Simulation summary

| Compound | Case | Functional | Remark | Result |
|---|---|---|---|---|
| amorphous In-Ga-Zn-O (In:Ga:Zn = 5:1:6) | Zn atom (bonded to 4 O at 1.92 to 2.25 Å), quenched structure 7, no defects | DFT-r2SCAN | such values missed their lab check; a learned potential made the glass | nuclear quadrupole coupling constant C_Q of ⁶⁷Zn -32.3 MHz; asymmetry parameter η of the electric field gradient tensor 0.77 |
| amorphous gallium zinc oxide with an atomic Ga:Zn ratio of 1:5 | Zn atom (bonded to 4 O; 2.47 Å from the defect) at an O vacancy with one H 2.5 Å away (charge -1; as H on metal; the missing O was bonded to 1 Ga and 3 Zn; the metals nearest to the vacant site are Ga at 1.6 Å, Zn at 1.6 Å, Zn at 1.7 Å, Zn at 2.5 Å and Ga at 3.2 Å) | DFT-r2SCAN | such values missed their lab check; a learned potential made the glass; metals trap two of the electrons, and in HSE06 such forms are almost never as stable as charge +1 | nuclear quadrupole coupling constant C_Q of ⁶⁷Zn 32.8 MHz; asymmetry parameter η of the electric field gradient tensor 0.64 |
| amorphous In-Ga-Zn-O (In:Ga:Zn = 3:1:1) | Zn atom (bonded to 4 O at 1.92 to 2.02 Å), quenched structure 5, no defects | DFT-r2SCAN | such values missed their lab check; a learned potential made the glass | nuclear quadrupole coupling constant C_Q of ⁶⁷Zn -18.7 MHz; asymmetry parameter η of the electric field gradient tensor 0.34 |
| amorphous Ga-Zn oxide (Ga:Zn = 2:1) | Zn atom (with a share of the trapped electrons; neighbours O at 2.02 and 2.14 Å; H at 1.75 Å; nearest metal Ga at 2.42 Å; 1.16 Å from the defect) at an O vacancy with one H 2.3 Å away (charge -1; as H on metal; the missing O was bonded to 2 Ga and 1 Zn; the metals nearest to the vacant site are Zn at 1.2 Å, Ga at 1.7 Å, Ga at 2.5 Å, Ga at 3.0 Å and Ga at 3.1 Å) | HSE06 on r²SCAN geometries | such values missed their lab check; a learned potential made the glass; metals trap two of the electrons | nuclear quadrupole coupling constant C_Q of ⁶⁷Zn 20.3 MHz; asymmetry parameter η of the electric field gradient tensor 0.89 |
| amorphous indium zinc oxide with an atomic In:Zn ratio of 1:2 | Zn atom (bonded to 4 O; 3.08 Å from the defect) at an O vacancy (charge +2; the missing O was bonded to 2 In and 2 Zn; nearest metals Zn at 2.2 Å, Zn at 2.7 Å, In at 2.8 Å, In at 3.0 Å and Zn at 3.1 Å) | LAK on r²SCAN geometries | such values missed their lab check; a learned potential made the glass | nuclear quadrupole coupling constant C_Q of ⁶⁷Zn -17.2 MHz |
| amorphous gallium zinc oxide with an atomic Ga:Zn ratio of 1:2 | Zn atom (bonded to 4 O; 2.71 Å from the defect) at interstitial H (charge -1; as a hydroxyl; nearest metals Zn at 2.4 Å, Zn at 2.4 Å, Zn at 2.7 Å, Zn at 2.9 Å and Ga at 3.3 Å) | LAK on r²SCAN geometries | such values missed their lab check; a learned potential made the glass; metals trap two of the electrons, and in HSE06 such forms are almost never as stable as charge +1; includes a lasting rearrangement of the glass | nuclear quadrupole coupling constant C_Q of ⁶⁷Zn 27.8 MHz |
| amorphous In-Ga-Zn-O (In:Ga:Zn = 1:3:2) | Zn atom (with a share of the trapped electrons; neighbours O at 1.94 and 1.98 Å; nearest metal Zn at 2.43 Å; 3.74 Å from the defect) at an O vacancy holding one H (charge -1; as H on metal; the missing O was bonded to 2 Ga and 2 Zn; nearest metals Ga at 1.8 Å, Zn at 2.2 Å, Ga at 2.4 Å, Zn at 3.3 Å and Ga at 3.6 Å) | HSE06 on r²SCAN geometries | such values missed their lab check; a learned potential made the glass; metals trap two of the electrons, and in HSE06 such forms are almost never as stable as charge +1 | nuclear quadrupole coupling constant C_Q of ⁶⁷Zn 44.7 MHz; asymmetry parameter η of the electric field gradient tensor 0.31 |
| amorphous In-Zn oxide (In:Zn = 1:3) | Zn atom (with a share of the trapped electrons; neighbours O at 1.93 and 2.05 Å; nearest metal Zn at 2.58 Å; 1.93 Å from the defect) at an O vacancy holding one H (charge -1; as H on metal; the missing O was bonded to 2 In and 2 Zn; nearest metals Zn at 1.9 Å, In at 1.9 Å, Zn at 2.1 Å, In at 2.4 Å and Zn at 2.7 Å) | DFT-r2SCAN | such values missed their lab check; a learned potential made the glass; it may ionize in a larger cell; metals trap two of the electrons, and in HSE06 such forms are almost never as stable as charge +1 | nuclear quadrupole coupling constant C_Q of ⁶⁷Zn 37.7 MHz; asymmetry parameter η of the electric field gradient tensor 0.68 |
| amorphous In-Ga-Zn oxide (In:Ga:Zn = 1:3:6) | Zn atom (bonded to 4 O; 2.61 Å from the defect) at interstitial H (charge +1; as a hydroxyl; nearest metals Zn at 2.4 Å, Zn at 2.4 Å, Zn at 2.5 Å, Ga at 2.6 Å and Zn at 2.6 Å) | HSE06 on r²SCAN geometries | such values missed their lab check; a learned potential made the glass; the sign means little, as η is near 1 | nuclear quadrupole coupling constant C_Q of ⁶⁷Zn 22.5 MHz |
| amorphous In-Ga-Zn-O (In:Ga:Zn = 5:1:3) | Zn atom (bonded to 4 O at 1.91 to 1.98 Å), quenched structure 5, no defects | HSE06 on r²SCAN geometries | such values missed their lab check; a learned potential made the glass | nuclear quadrupole coupling constant C_Q of ⁶⁷Zn 13.4 MHz |
| amorphous In-Ga-Zn-O (In:Ga:Zn = 4:2:3) | Zn atom (bonded to 4 O; to 5 O without the defect; 2.50 Å from the defect) at an O vacancy holding one H (charge -1; as H on metal; the missing O was bonded to 1 In, 1 Ga and 1 Zn; nearest metals Ga at 1.8 Å, Zn at 2.5 Å, In at 2.6 Å, Zn at 3.0 Å and In at 3.5 Å) | HSE06 on r²SCAN geometries | such values missed their lab check; a learned potential made the glass; it may ionize in a larger cell; metals trap two of the electrons, and in HSE06 such forms are almost never as stable as charge +1 | nuclear quadrupole coupling constant C_Q of ⁶⁷Zn 48.4 MHz |
| amorphous In-Ga-Zn-O (In:Ga:Zn = 2:1:2) | Zn atom (bonded to 4 O; 3.94 Å from the defect) at an O vacancy holding one H (charge -1; as H on metal; the missing O was bonded to 1 In, 1 Ga and 1 Zn; nearest metals Ga at 1.5 Å, Zn at 1.9 Å, In at 2.0 Å, Zn at 3.4 Å and Zn at 3.7 Å) | DFT-r2SCAN | such values missed their lab check; a learned potential made the glass; it may ionize in a larger cell; metals trap two of the electrons, and in HSE06 such forms are almost never as stable as charge +1 | nuclear quadrupole coupling constant C_Q of ⁶⁷Zn -24.1 MHz; asymmetry parameter η of the electric field gradient tensor 0.35 |
| amorphous Ga-Zn oxide (Ga:Zn = 5:1) | Zn atom (bonded to 4 O; 3.93 Å from the defect) at an O vacancy with one H 2.4 Å away (charge -1; as H on metal; the missing O was bonded to 2 Ga and 1 Zn; the metals nearest to the vacant site are Ga at 1.5 Å, Zn at 1.7 Å, Ga at 2.1 Å, Ga at 2.6 Å and Ga at 2.9 Å) | LAK on r²SCAN geometries | such values missed their lab check; a learned potential made the glass; metals trap two of the electrons | nuclear quadrupole coupling constant C_Q of ⁶⁷Zn -24.9 MHz |
| amorphous In-Ga-Zn-O (In:Ga:Zn = 2:3:1) | Zn atom (bonded to 4 O; 3.03 Å from the defect) at an O vacancy holding one H (charge +1; as H on metal; the missing O was bonded to 2 In and 1 Ga; nearest metals Ga at 1.9 Å, In at 1.9 Å, In at 2.5 Å, Ga at 2.9 Å and Zn at 3.0 Å) | DFT-r2SCAN | such values missed their lab check; a learned potential made the glass; the sign means little, as η is near 1 | nuclear quadrupole coupling constant C_Q of ⁶⁷Zn -22.7 MHz; asymmetry parameter η of the electric field gradient tensor 0.94 |
| amorphous In-Ga-Zn oxide (In:Ga:Zn = 1:1:2) | Zn atom (bonded to 4 O and 1 H; to 4 O without the defect; 1.97 Å from the defect) at an O vacancy holding two H (charge 0; as two H on metals; the missing O was bonded to 1 In, 1 Ga and 2 Zn; nearest metals In at 2.1 Å, Zn at 2.1 Å, Zn at 2.1 Å, Ga at 2.5 Å and Zn at 3.4 Å) | LAK on r²SCAN geometries | such values missed their lab check; a learned potential made the glass | nuclear quadrupole coupling constant C_Q of ⁶⁷Zn -7.4 MHz |
| amorphous In-Ga-Zn-O (In:Ga:Zn = 1:2:1) | Zn atom (bonded to 4 O; 3.41 Å from the defect) at an O vacancy holding one H (charge -1; as H on metal; the missing O was bonded to 2 Ga and 1 Zn; nearest metals Ga at 1.4 Å, Ga at 2.1 Å, Zn at 2.6 Å, Ga at 2.9 Å and Ga at 3.1 Å) | DFT-r2SCAN | such values missed their lab check; a learned potential made the glass; it may ionize in a larger cell; metals trap two of the electrons, and in HSE06 such forms are almost never as stable as charge +1 | nuclear quadrupole coupling constant C_Q of ⁶⁷Zn -37.5 MHz; asymmetry parameter η of the electric field gradient tensor 0.14 |